Relaxed structures from a DFT study of interstitial H near the interface of amorphous Al2O3 on amorphous SiO2

They can include metastable forms and reference structures, such as a clean host or a free molecule. Learned potentials proposed many of the starting structures, and made any amorphous part.

A periodic cell (Al104HO296Si70, charge +1), relaxed in HSE06:
471
Lattice="11 11 0 -11 11 0 0 0 24.3453" pbc="T T T"
Al 2.371 8.412 0.05
Al 2.503 2.907 0.149
Al -5.641 12.003 0.126
Al 5.356 12.008 0.127
Al 2.378 19.402 0.052
O 2.874 6.34 0.21
Al 2.499 13.909 0.153
O 2.878 17.337 0.216
Si -3.884 7.413 0.265
Si 7.119 7.422 0.265
O 1.048 1.953 0.379
Si -2.112 5.149 0.426
O -6.822 8.711 0.36
O 4.171 8.72 0.362
O 1.043 12.957 0.378
Si -2.112 16.157 0.423
O -6.917 13.165 0.513
O 4.076 13.163 0.518
O -8.64 10.286 0.607
O 2.348 10.294 0.605
Al -5.008 15.829 0.596
Al 5.993 15.821 0.6
Al -10.139 11.215 0.76
Al 0.846 11.222 0.762
Al -0.483 2.804 0.858
Al -0.486 13.81 0.856
O -3.359 4.351 1.16
O -4.942 6.543 1.196
O 6.06 6.551 1.192
Al -1.158 7.755 1.23
O -1.535 12.521 1.202
O 9.461 12.521 1.204
O -3.36 15.357 1.153
Al -1.153 18.759 1.232
O -2.915 8.3 1.262
O 8.089 8.306 1.265
Al -7.18 10.023 1.603
Al 3.809 10.037 1.598
O -1.45 6.031 1.651
O 1.859 7.995 1.701
O -5.869 11.195 1.736
O 5.131 11.198 1.738
O -1.452 17.037 1.651
O 1.863 18.99 1.705
O 2.639 3.693 1.777
O 2.637 14.698 1.782
Al 2.386 6.319 1.94
Al 2.387 17.312 1.947
O -5.566 15.114 2.088
O 5.434 15.104 2.09
Al -6.825 13.947 2.183
Al 4.169 13.946 2.188
O -0.077 3.544 2.409
O -0.081 14.548 2.407
O -10.383 10.859 2.514
O 0.609 10.865 2.514
O -0.488 8.526 2.597
Al -2.495 12.261 2.572
Al 8.505 12.262 2.576
O -0.482 19.523 2.603
Al -3.593 9.092 2.837
Al 7.413 9.094 2.839
O -3.512 10.835 2.783
O 7.486 10.837 2.791
Al -5.569 6.771 2.932
Al 5.437 6.772 2.928
Al 1.249 9.193 2.87
Al 1.258 20.187 2.876
Al -3.873 4.107 3.006
Al -0.678 5.142 2.999
O 1.198 5.533 2.965
O -5.194 8.453 2.976
O 5.818 8.451 2.989
Al -3.871 15.108 3
Al -0.682 16.146 2.998
O 1.191 16.535 2.968
O -3.916 13.269 3.097
O 7.085 13.267 3.11
Al 1.523 3.685 3.201
O 3.69 6.435 3.186
O -7.933 9.872 3.181
O 3.064 9.881 3.177
Al 1.516 14.687 3.205
O 3.685 17.432 3.2
Al -5.075 11.86 3.256
Al 5.922 11.861 3.26
O -6.584 12.99 3.635
O 4.409 12.988 3.64
O -2.243 4.372 3.702
O -2.245 15.382 3.695
Al 0.322 0.876 3.919
O 1.653 2 3.911
O -4.638 5.604 3.942
Al 0.312 11.878 3.924
O 1.646 13.001 3.911
O -4.631 16.609 3.941
O 9.599 12.347 3.978
O -1.409 12.355 3.977
O -2.611 8.398 4.094
O 8.399 8.417 4.106
O -0.844 6.269 4.324
Al -0.809 7.997 4.328
O -0.844 17.269 4.33
Al -0.802 18.995 4.333
O 2.771 4.066 4.44
O 2.759 15.069 4.45
O 0.968 8.559 4.512
O 0.975 19.55 4.521
Al -7.134 10.285 4.681
Al 3.857 10.295 4.68
O -5.452 10.835 4.681
O 5.545 10.84 4.691
Al 3.033 5.755 4.77
Al 3.024 16.755 4.79
Al -7.84 13.339 4.989
Al 3.148 13.34 4.995
Al -1.878 5.197 5.346
Al -1.873 16.186 5.346
Al -1.593 2.395 5.391
O -0.132 3.339 5.402
Al -1.601 13.381 5.406
O -0.144 14.334 5.405
O -10.743 10.892 5.456
O 0.24 10.899 5.457
O -7.445 8.812 5.626
O 3.556 8.812 5.616
O -7.998 11.535 5.603
O 2.988 11.536 5.606
O 4.403 5.719 5.824
Al -4.786 5.942 5.766
Al -3.114 8.218 5.8
Al 7.887 8.219 5.803
O 4.397 16.719 5.838
Al -4.78 16.942 5.762
O -3.005 6.392 6.015
Al 1.869 8.336 5.96
O -2.993 17.396 6.022
Al 1.871 19.331 5.974
O -2.624 3.652 6.075
O 1.994 6.595 6.11
O -3.029 10.041 6.114
O -2.633 14.652 6.067
O 1.985 17.595 6.148
O -4.897 7.732 6.163
O 6.108 7.73 6.177
O -1.167 8.344 6.185
O 7.971 10.04 6.154
Al -4.499 11.032 6.224
Al 6.492 11.032 6.233
O -1.164 19.352 6.197
Al -1.312 10.437 6.435
Al 9.702 10.44 6.41
Al -9.394 11.151 6.581
Al 1.585 11.153 6.584
O -4.448 12.669 6.608
O 6.569 12.66 6.641
O -0.707 5.49 6.726
O -1.509 12.243 6.736
O 9.513 12.244 6.716
O -7.475 13.966 6.694
O 3.521 13.962 6.697
O -0.705 16.479 6.731
Al -6.269 8.527 6.891
Al 4.723 8.525 6.885
Al -0.027 3.94 7.014
Al -0.026 14.924 7.021
O -4.908 15.6 7.025
O 6.089 15.592 7.024
Al -3.901 14.169 7.15
Al 7.106 14.174 7.158
Al 4.331 4.558 7.263
O 1.682 9.515 7.346
O -5.402 9.998 7.264
O 5.593 9.994 7.273
Al 4.328 15.553 7.274
O -9.315 9.518 7.361
Al -1.187 6.928 7.604
Al -1.209 17.903 7.603
O 1.27 1.452 7.7
O 1.539 4.238 7.679
O 1.263 12.457 7.702
O 1.537 15.234 7.687
Al 1.832 5.953 7.817
Al 1.818 16.945 7.865
Al 2.512 2.819 8.242
O -0.884 10.489 8.177
O 10.085 10.5 8.181
Al 2.506 13.809 8.245
Al -0.487 1.333 8.29
O 3.528 5.878 8.328
Al -0.498 12.315 8.323
O 3.525 16.869 8.347
O -0.87 3.112 8.37
O -0.878 14.111 8.372
O 0.464 6.966 8.451
O -2.238 8.127 8.519
O -6.998 8.742 8.526
O 3.978 8.751 8.52
O 0.42 17.959 8.493
O -2.274 19.109 8.522
O -2.306 16.699 8.744
O -2.279 5.71 8.753
Al -8.555 9.386 9.012
Al 2.405 9.381 9.011
Al -5.286 9.606 9.001
Al 5.647 9.598 9.01
O -3.649 14.301 8.953
O 7.365 14.305 8.961
O -6.757 14.634 8.984
O 4.255 14.623 8.985
Al 8.837 9.732 9.099
Al -2.069 9.72 9.219
Al -2.019 4.065 9.328
O -3.682 10.395 9.325
Al -2.031 15.048 9.323
Al -3.245 7.01 9.42
O 7.269 10.379 9.361
Al -3.309 17.976 9.389
O -4.773 7.919 9.63
O 6.193 7.917 9.631
O -5.948 11.106 9.725
O 5.012 11.107 9.733
Al -5.173 14.655 9.833
Al 5.835 14.659 9.832
O 1.927 2.722 9.935
O 1.929 13.724 9.938
O -8.574 10.85 9.978
O 2.398 10.846 9.98
Al 3.705 5.326 10.112
Al 3.718 16.327 10.125
O -0.157 1.008 10.158
O 1.746 5.443 10.179
Al 0.672 6.869 10.229
O -0.18 12.041 10.168
O 1.732 16.458 10.167
O 1.885 8.201 10.298
Al 0.666 17.879 10.265
O 1.879 19.218 10.308
O -5.376 16.302 10.379
O 5.611 16.289 10.406
Al -4.335 11.644 10.516
Al 6.602 11.647 10.531
O -1.48 9.872 10.826
O 9.527 9.852 10.784
Al -9.377 12.238 10.817
Al 1.559 12.24 10.811
O -1.242 4.119 10.885
O 8.284 12.139 10.888
O -2.713 12.227 10.921
O -1.237 15.198 10.87
O -3.223 6.727 11.145
O 3.988 6.853 11.116
Al -6.957 10.817 11.128
Al 3.974 10.811 11.121
O -5.081 13.415 11.106
O 5.93 13.4 11.1
O -3.211 17.753 11.124
O 3.997 17.865 11.114
H -0.956 20.065 11.119
Al -5.14 6.968 11.222
Al 5.83 6.965 11.22
O -0.689 7.231 11.174
Si -1.355 11.416 11.195
Si 9.682 11.481 11.193
O -0.688 18.46 11.228
Al 1.527 3.953 11.274
Al 1.514 14.955 11.267
Si 2.91 7.961 11.613
Si 2.93 18.975 11.616
O 3.326 4.144 11.679
O 3.31 15.156 11.679
O -7.319 9.315 11.881
O 3.673 9.297 11.878
O -5.194 10.926 11.947
O 5.772 10.915 11.955
Si -1.945 7.053 12.149
O -7.905 11.973 12.072
O 3.055 11.969 12.078
O 0.938 2.332 12.183
O 0.928 13.377 12.184
O -3.414 14.998 12.241
Si -1.979 18.073 12.16
O -3.416 3.967 12.251
Si -1.832 4.266 12.384
Si -1.832 15.286 12.37
O 0.905 4.909 12.619
Si -4.566 13.966 12.601
Si 6.421 13.959 12.609
O 0.886 15.978 12.572
O 1.97 7.346 12.749
O -0.814 11.622 12.703
O 10.203 11.578 12.698
O 6.014 7.748 12.782
O -4.985 7.771 12.778
O 1.975 18.376 12.752
O -1.731 5.724 13.041
O -1.712 16.756 13.02
O -2.441 19.27 13.131
O -2.416 8.223 13.15
Si -0.201 1.985 13.316
Si 3.706 4.028 13.277
Si -0.223 13.006 13.306
O -5.69 14.872 13.329
O 5.291 14.86 13.326
Si 3.688 15.027 13.275
O -1.284 3.143 13.379
O -1.274 14.198 13.385
Si -4.896 11.248 13.506
Si 6.06 11.245 13.513
O -4.14 12.696 13.508
O 6.842 12.679 13.505
Si 1.632 5.963 13.566
Si 1.627 16.986 13.558
Si -7.747 12.105 13.709
Si 3.213 12.107 13.711
Si -3.915 8.407 13.793
Si 7.055 8.411 13.805
O 3.074 5.311 14.035
O -7.883 13.689 13.995
O 3.094 13.694 13.995
O 3.053 16.311 14.031
O -4.088 10.015 14.105
O 6.866 10.012 14.119
O -6.335 11.502 14.193
O 4.629 11.51 14.2
O -8.859 11.21 14.445
O 2.109 11.212 14.451
O 0.148 1.708 14.849
O 0.678 6.4 14.765
O 0.142 12.75 14.845
O 0.666 17.416 14.756
O -3.983 7.724 15.252
O 7.029 7.716 15.255
Si -9.92 11.626 15.599
Si 1.042 11.644 15.595
O 0.223 10.393 16.144
O 0.276 21.365 16.146
Si -0.013 6.528 16.202
Si -0.014 17.526 16.201
O -1.195 5.444 16.436
O -0.642 8.002 16.421
O -1.196 16.442 16.432
O -0.647 19 16.427
Si -4.141 7.839 16.849
O -9.153 12.336 16.796
O 1.826 12.332 16.798
Si 6.865 7.836 16.856
O 1.147 6.289 17.284
O -5.603 7.283 17.253
O 5.4 7.287 17.255
Si -0.313 9.346 17.252
O -3.914 9.415 17.291
O 7.101 9.412 17.288
O 1.151 17.284 17.273
Si -0.3 20.34 17.257
O -3.201 6.728 17.549
O -2.846 12.18 17.586
O 8.151 12.188 17.579
O -3.2 17.72 17.551
O 1.711 3.754 17.676
Si -2.16 5.52 17.746
O 1.705 14.752 17.675
Si -2.156 16.513 17.747
O -2.807 4.015 17.929
O -7.793 8.315 17.93
O 3.212 8.321 17.926
O -2.802 15.008 17.93
O -1.562 9.967 18.04
O 9.451 9.989 18.022
Si 1.879 2.228 18.121
Si -3.04 10.584 18.061
Si 7.967 10.591 18.055
Si 1.871 13.225 18.119
Si 1.861 5.246 18.262
O 3.419 5.69 18.285
Si -6.781 7.103 18.306
Si 4.218 7.109 18.307
Si 1.862 16.243 18.259
O 3.42 16.684 18.281
O 0.725 8.999 18.422
O 0.72 19.985 18.439
Si -2.988 13.515 18.568
Si 8.011 13.522 18.565
O -7.693 13.007 18.845
O 3.304 13.006 18.837
O -1.257 6.058 18.985
Si -8.789 8.992 18.996
Si 2.211 8.997 18.989
O -1.252 17.055 18.982
O 0.757 1.703 19.186
O -8.368 10.509 19.236
O 2.633 10.512 19.24
O 0.754 12.706 19.193
O -4.472 13.285 19.208
O 6.529 13.288 19.208
O -3.72 10.766 19.531
O 7.285 10.768 19.523
O 1.107 5.241 19.704
O 1.112 16.246 19.701
O -1.94 2.433 19.82
O -1.942 13.429 19.826
O -6.284 7.251 19.857
O 4.717 7.259 19.858
Si -7.668 11.783 19.906
Si 3.334 11.787 19.903
Si -4.665 11.951 20.129
Si 6.339 11.951 20.125
O -6.166 11.404 20.209
O 4.837 11.407 20.202
Si -0.337 5.735 20.277
O 2.341 8.122 20.347
Si -0.333 16.734 20.277
O 2.344 19.121 20.355
Si 0.802 1.391 20.793
Si 0.805 12.391 20.798
O -1.282 4.695 21.066
Si -7.333 7.515 21.07
Si 3.662 7.519 21.068
O -1.276 15.693 21.063
Si -1.416 3.124 21.202
O -8.615 12.215 21.172
O 2.39 12.222 21.171
Si -1.416 14.123 21.205
O -0.034 0.112 21.285
O -0.024 11.107 21.289
O -0.022 6.826 21.39
O -0.021 17.825 21.391
O 0.084 2.614 21.552
O -4.369 12.334 21.639
O 6.637 12.325 21.637
O 0.082 13.609 21.561
O 3.366 6.198 21.932
O 3.371 17.196 21.938
O -6.692 8.621 22.055
O 4.303 8.622 22.058
O -1.08 8.971 22.118
O -1.074 19.971 22.119
O -2.423 2.811 22.419
O -2.426 13.817 22.422
Si -0.894 10.508 22.531
Si 10.107 10.508 22.534
Si 0 7.865 22.61
Si 0.005 18.864 22.612
O -2.328 11.215 22.716
O 8.671 11.209 22.729
Si -3.284 12.502 22.802
Si 7.717 12.499 22.803
O 1.508 8.345 22.93
O 1.514 19.341 22.933
O 2.493 4.068 23.262
Si 3.425 5.368 23.313
O 2.491 15.069 23.265
Si 3.427 16.365 23.318
Si -5.953 9.149 23.354
Si 5.042 9.155 23.355
O -5.888 10.72 23.376
O 5.103 10.726 23.377
O -4.541 8.368 23.532
O 6.457 8.381 23.537
O -6.045 15.919 23.615
O 4.956 15.91 23.619
O -3.016 6.222 23.899
O -3.012 17.234 23.896
O -0.176 10.516 23.959
O -0.167 21.518 23.958
O -0.533 7.359 24.051
O -0.529 18.361 24.053
O -1.015 4.159 24.236
O -4.113 12.721 24.168
O 6.883 12.726 24.165
O -1.015 15.167 24.234

A periodic cell (Al104HO296Si70, net moment 1 μB), relaxed in HSE06:
471
Lattice="11 11 0 -11 11 0 0 0 24.3453" pbc="T T T"
Al 2.372 8.416 0.055
Al -5.645 12.004 0.128
Al 5.355 12.005 0.129
Al 2.372 19.417 0.055
Al 2.497 2.907 0.153
O 2.873 6.339 0.216
Al 2.496 13.907 0.152
O 2.873 17.338 0.215
Si -3.883 7.417 0.267
Si 7.115 7.417 0.268
O 1.039 1.954 0.378
Si -2.117 5.151 0.425
O -6.827 8.716 0.361
O 4.173 8.717 0.362
O 1.039 12.954 0.377
Si -2.119 16.15 0.425
O -6.925 13.162 0.514
O 4.075 13.162 0.513
O -8.642 10.294 0.609
O 2.358 10.295 0.608
Al -5.016 15.824 0.6
Al 5.986 15.824 0.599
Al -10.146 11.218 0.769
Al 0.855 11.219 0.768
Al -0.491 2.804 0.86
Al -0.491 13.805 0.86
O -3.366 4.354 1.152
O -4.945 6.547 1.192
O 6.054 6.546 1.194
Al -1.159 7.758 1.238
O -1.546 12.52 1.204
O 9.454 12.519 1.204
O -3.367 15.353 1.154
Al -1.159 18.757 1.238
O -2.915 8.304 1.264
O 8.084 8.304 1.264
O -1.454 6.033 1.648
Al -7.182 10.025 1.611
Al 3.817 10.026 1.61
O -1.454 17.032 1.649
O 1.861 7.998 1.704
O -5.869 11.197 1.737
O 5.131 11.197 1.737
O 1.86 18.997 1.704
O 2.632 3.688 1.779
O 2.632 14.691 1.778
Al 2.382 6.32 1.946
Al 2.382 17.319 1.945
O -5.573 15.105 2.087
O 5.428 15.106 2.086
Al -6.834 13.942 2.189
Al 4.166 13.944 2.188
O -0.086 3.542 2.409
O -0.085 14.543 2.408
O -10.389 10.86 2.519
O 0.612 10.861 2.518
O -0.485 8.523 2.605
Al -2.497 12.262 2.583
Al 8.503 12.262 2.583
O -0.486 19.522 2.606
Al -3.594 9.092 2.845
Al 7.405 9.093 2.845
O -3.515 10.835 2.79
O 7.485 10.835 2.789
Al -5.571 6.774 2.931
Al 5.429 6.773 2.933
Al 1.252 9.189 2.883
Al 1.251 20.188 2.883
Al -3.877 4.109 3.006
Al -0.686 5.142 2.997
O 1.186 5.53 2.952
O -5.197 8.457 2.968
O 5.803 8.456 2.971
Al -3.878 15.108 3.007
Al -0.686 16.142 2.998
O 1.186 16.532 2.953
O -3.921 13.268 3.1
O 7.079 13.269 3.1
Al 1.513 3.683 3.204
O 3.683 6.434 3.195
O -7.937 9.875 3.185
O 3.064 9.876 3.184
Al 1.513 14.685 3.203
O 3.683 17.435 3.192
Al -5.081 11.861 3.263
Al 5.919 11.861 3.263
O -6.593 12.986 3.639
O 4.408 12.987 3.637
O -2.249 4.383 3.691
O -2.25 15.383 3.692
Al 0.313 0.873 3.932
O 1.645 1.997 3.908
O -4.64 5.607 3.933
Al 0.315 11.875 3.93
O 1.646 13 3.908
O -4.642 16.605 3.936
O -1.406 12.355 3.981
O 9.593 12.353 3.982
O -2.611 8.389 4.094
O 8.388 8.392 4.096
O -0.837 6.262 4.328
Al -0.807 7.989 4.338
O -0.841 17.264 4.328
Al -0.808 18.992 4.34
O 2.759 4.066 4.442
O 2.761 15.068 4.439
O 0.974 8.547 4.521
O 0.973 19.549 4.522
Al -7.142 10.287 4.691
Al 3.859 10.286 4.691
O -5.458 10.835 4.684
O 5.542 10.836 4.685
Al 3.029 5.75 4.788
Al 3.03 16.752 4.786
Al -7.854 13.336 4.999
Al 3.149 13.337 4.995
Al -1.872 5.185 5.349
Al -1.874 16.188 5.35
Al -1.594 2.373 5.418
O -0.137 3.324 5.413
Al -1.594 13.379 5.414
O -0.139 14.335 5.407
O -10.761 10.892 5.462
O 0.244 10.893 5.458
O -7.439 8.804 5.623
O 3.556 8.803 5.622
O -8.018 11.531 5.605
O 2.986 11.532 5.604
O 4.403 5.703 5.829
Al -4.78 5.938 5.762
Al -3.108 8.212 5.806
Al 7.885 8.211 5.805
O 4.406 16.71 5.824
Al -4.784 16.935 5.766
O -3.001 6.385 6.008
Al 1.871 8.325 5.975
O -3.006 17.386 6.008
Al 1.875 19.328 5.974
O -2.63 3.645 6.062
O 1.995 6.586 6.129
O -3.024 10.039 6.107
O 7.969 10.036 6.114
O -2.629 14.649 6.066
O 1.996 17.588 6.127
O -4.892 7.728 6.164
O 6.101 7.725 6.166
O -1.165 8.339 6.185
Al -4.494 11.029 6.224
Al 6.5 11.029 6.23
O -1.169 19.341 6.188
Al -1.309 10.433 6.439
Al 9.686 10.428 6.446
Al -9.416 11.148 6.593
Al 1.589 11.148 6.591
O -4.434 12.666 6.602
O 6.562 12.665 6.613
O -0.706 5.478 6.729
O -1.501 12.238 6.738
O 9.492 12.234 6.742
O -7.482 13.955 6.696
O 3.524 13.961 6.689
O -0.708 16.484 6.73
Al -6.266 8.524 6.893
Al 4.726 8.52 6.893
Al -0.026 3.925 7.029
Al -0.025 14.932 7.024
O -4.908 15.586 7.021
O 6.095 15.59 7.014
Al -3.892 14.166 7.156
Al 7.107 14.167 7.157
Al 4.332 4.54 7.273
O -5.395 9.995 7.261
O 5.593 9.993 7.26
Al 4.337 15.549 7.268
O -9.311 9.511 7.354
O 1.687 9.511 7.354
Al -1.185 6.908 7.618
Al -1.187 17.914 7.618
O 1.258 1.454 7.704
O 1.542 4.227 7.688
O 1.266 12.457 7.7
O 1.544 15.234 7.678
Al 1.838 5.938 7.849
Al 1.839 16.944 7.848
O -0.882 10.485 8.179
O 10.109 10.482 8.187
Al 2.513 13.811 8.245
Al -0.5 1.314 8.333
Al 2.507 2.801 8.259
O 3.541 5.866 8.335
Al -0.492 12.316 8.328
O 3.543 16.875 8.33
O -0.881 3.11 8.375
O -0.875 14.112 8.371
O 0.462 6.958 8.46
O -2.24 8.12 8.513
O -6.998 8.749 8.521
O 3.991 8.745 8.523
O 0.461 17.964 8.459
O -2.242 19.121 8.521
O -2.29 16.701 8.749
O -2.284 5.701 8.754
Al -8.561 9.385 9.012
Al 2.426 9.381 9.016
Al -5.288 9.608 9.001
Al 5.696 9.601 9.001
O -3.643 14.3 8.956
O 7.354 14.309 8.955
O -6.751 14.614 8.982
O 4.253 14.625 8.975
Al -2.066 9.712 9.221
Al 8.92 9.715 9.227
Al -2.025 4.051 9.344
O -3.678 10.386 9.326
O 7.303 10.382 9.324
Al -2.025 15.053 9.335
Al -3.255 7.003 9.409
Al -3.26 18.001 9.409
O -4.779 7.918 9.618
O 6.214 7.911 9.619
O -5.938 11.114 9.719
O 5.039 11.11 9.714
Al -5.17 14.647 9.837
Al 5.83 14.656 9.835
O 1.934 13.724 9.935
O 1.923 2.704 9.951
O -8.559 10.865 9.952
O 2.417 10.853 9.97
Al 3.715 5.325 10.125
Al 3.72 16.335 10.118
O -0.187 1.041 10.172
O 1.754 5.441 10.165
Al 0.68 6.867 10.24
O -0.169 12.036 10.167
O 1.758 16.453 10.158
Al 0.68 17.877 10.237
O 1.895 8.2 10.3
O 1.898 19.208 10.298
O -5.385 16.287 10.392
O 5.618 16.296 10.39
Al -4.331 11.64 10.519
Al 6.646 11.644 10.504
O -1.472 9.87 10.826
O 9.498 9.888 10.838
Al -9.437 12.21 10.831
Al 1.575 12.238 10.809
O -1.237 4.156 10.894
O -2.708 12.22 10.917
O 8.268 12.242 10.874
O -1.236 15.159 10.883
O -3.221 6.75 11.138
O 4.001 6.858 11.117
Al -6.973 10.833 11.106
Al 4.011 10.822 11.108
O -5.078 13.407 11.108
O 5.906 13.415 11.106
O -3.22 17.745 11.137
O 4.006 17.867 11.113
Al -5.14 6.972 11.216
Al 5.855 6.963 11.217
O -0.681 7.253 11.177
Si -1.348 11.415 11.194
Si 9.619 11.439 11.188
O -0.679 18.262 11.18
Al 1.523 3.941 11.275
Al 1.527 14.957 11.267
Si 2.931 7.971 11.612
Si 2.936 18.979 11.609
O 3.324 4.145 11.682
O 3.326 15.155 11.678
O -7.312 9.322 11.861
O 3.687 9.311 11.865
O -5.194 10.921 11.946
O 5.796 10.923 11.936
Si -1.945 7.082 12.142
H -10.009 10.312 12.065
O -7.902 11.985 12.07
O 3.072 11.969 12.069
Si -1.944 18.073 12.142
O 0.928 2.348 12.201
O -3.411 3.98 12.247
O 0.94 13.369 12.182
O -3.412 14.983 12.245
Si -1.833 4.299 12.391
Si -1.831 15.289 12.381
O 0.911 4.945 12.596
Si -4.566 13.961 12.603
Si 6.43 13.962 12.6
O 0.912 15.959 12.587
O -0.81 11.622 12.701
O 10.097 11.662 12.715
O 1.995 7.367 12.76
O -4.985 7.768 12.778
O 6.014 7.76 12.777
O 2.003 18.377 12.761
O -1.744 5.762 13.043
O -1.735 16.75 13.038
O -2.421 8.254 13.14
O -2.42 19.241 13.146
Si -0.24 2.016 13.315
Si 3.706 4.026 13.277
Si -0.216 13.008 13.301
O -5.691 14.865 13.332
O 5.308 14.867 13.333
Si 3.705 15.028 13.273
O -1.261 3.227 13.423
O -1.267 14.196 13.395
Si -4.909 11.246 13.504
Si 6.087 11.244 13.495
O -4.146 12.691 13.514
O 6.851 12.687 13.504
Si 1.645 5.977 13.558
Si 1.646 16.985 13.555
Si -7.755 12.11 13.702
Si 3.238 12.105 13.7
Si -3.919 8.413 13.789
Si 7.079 8.408 13.787
O 3.075 5.311 14.037
O -7.885 13.692 14.003
O 3.114 13.69 13.992
O 3.072 16.31 14.036
O -4.107 10.015 14.117
O 6.89 10.012 14.105
O -6.345 11.502 14.194
O 4.651 11.5 14.184
O -8.865 11.217 14.446
O 2.134 11.212 14.451
O 0.136 1.725 14.847
O 0.688 6.407 14.763
O 0.155 12.744 14.84
O 0.687 17.414 14.758
O -3.976 7.722 15.248
O 7.018 7.723 15.249
Si -9.936 11.64 15.586
Si 1.062 11.643 15.585
O 0.249 10.388 16.139
O 0.268 21.376 16.143
Si -0.006 6.531 16.195
Si -0.006 17.53 16.192
O -1.188 5.447 16.437
O -0.639 8.005 16.42
O -1.187 16.445 16.434
O -0.641 19.002 16.423
Si -4.136 7.84 16.842
Si 6.864 7.84 16.844
O -9.167 12.34 16.794
O 1.832 12.334 16.798
Si -0.303 9.35 17.244
Si -0.3 20.345 17.248
O 1.149 6.295 17.285
O -5.598 7.288 17.257
O 5.404 7.288 17.262
O -3.906 9.416 17.286
O 7.097 9.416 17.288
O 1.152 17.291 17.279
O -3.198 6.729 17.547
O -3.196 17.727 17.544
O -2.844 12.188 17.578
O 8.156 12.19 17.579
O 1.706 3.759 17.68
Si -2.154 5.524 17.743
O 1.707 14.756 17.679
Si -2.152 16.523 17.741
O -2.8 4.018 17.93
O -7.788 8.321 17.93
O 3.215 8.324 17.931
O -2.799 15.017 17.928
O -1.553 9.981 18.025
O 9.45 9.985 18.021
Si -3.034 10.589 18.049
Si 7.968 10.591 18.049
Si 1.873 2.23 18.114
Si 1.874 13.228 18.116
Si 1.861 5.251 18.262
O 3.419 5.692 18.288
Si -6.779 7.108 18.307
Si 4.221 7.11 18.31
Si 1.862 16.249 18.259
O 3.421 16.689 18.285
O 0.726 9.002 18.423
O 0.722 19.993 18.432
Si -2.984 13.523 18.561
Si 8.016 13.524 18.562
O -7.695 13.009 18.835
O 3.306 13.009 18.837
O -1.257 6.064 18.987
Si -8.79 8.996 18.992
Si 2.211 8.999 18.991
O -1.254 17.064 18.983
O 0.757 1.707 19.188
O -8.368 10.512 19.241
O 2.634 10.513 19.246
O 0.758 12.709 19.192
O -4.467 13.291 19.204
O 6.533 13.291 19.205
O -3.715 10.77 19.52
O 7.287 10.771 19.52
O 1.108 5.25 19.706
O 1.11 16.251 19.703
O -1.938 2.435 19.82
O -1.938 13.433 19.819
O -6.284 7.256 19.86
O 4.715 7.257 19.863
Si -7.666 11.789 19.899
Si 3.336 11.791 19.903
Si -4.66 11.953 20.119
Si 6.342 11.953 20.12
O -6.162 11.41 20.197
O 4.839 11.411 20.199
Si -0.337 5.74 20.279
O 2.338 8.123 20.349
Si -0.335 16.74 20.276
O 2.342 19.124 20.352
Si 0.807 1.397 20.794
Si 0.808 12.397 20.797
O -1.281 4.698 21.065
Si -7.337 7.518 21.07
Si 3.659 7.519 21.071
O -1.279 15.697 21.06
Si -1.415 3.127 21.201
O -8.608 12.225 21.168
O 2.393 12.229 21.171
Si -1.416 14.127 21.2
O -0.025 0.116 21.291
O -0.02 11.114 21.292
O -0.024 6.829 21.396
O -0.023 17.827 21.395
O 0.085 2.618 21.554
O -4.363 12.325 21.632
O 6.639 12.327 21.632
O 0.082 13.616 21.558
O 3.363 6.199 21.937
O 3.366 17.198 21.936
O -6.694 8.622 22.057
O 4.301 8.624 22.059
O -1.074 8.978 22.118
O -1.073 19.977 22.116
O -2.424 2.815 22.416
O -2.43 13.819 22.413
Si -0.888 10.514 22.536
Si 10.111 10.513 22.536
Si 0.002 7.87 22.615
Si 0.003 18.869 22.614
O -2.322 11.22 22.723
O 8.675 11.215 22.726
Si -3.285 12.504 22.799
Si 7.716 12.502 22.801
O 1.512 8.347 22.933
O 1.512 19.346 22.933
O 2.489 4.068 23.265
Si 3.421 5.367 23.318
O 2.489 15.068 23.263
Si 3.422 16.367 23.318
Si -5.956 9.153 23.356
Si 5.044 9.152 23.356
O -5.89 10.723 23.374
O 5.112 10.723 23.374
O -4.543 8.374 23.534
O 6.456 8.372 23.534
O -6.048 15.916 23.615
O 4.953 15.915 23.614
O -3.014 6.23 23.897
O -3.015 17.23 23.898
O -0.168 10.518 23.961
O -0.166 21.518 23.96
O -0.531 7.371 24.056
O -0.532 18.371 24.056
O -1.021 4.159 24.235
O -4.12 12.727 24.159
O 6.88 12.727 24.16
O -1.023 15.159 24.235
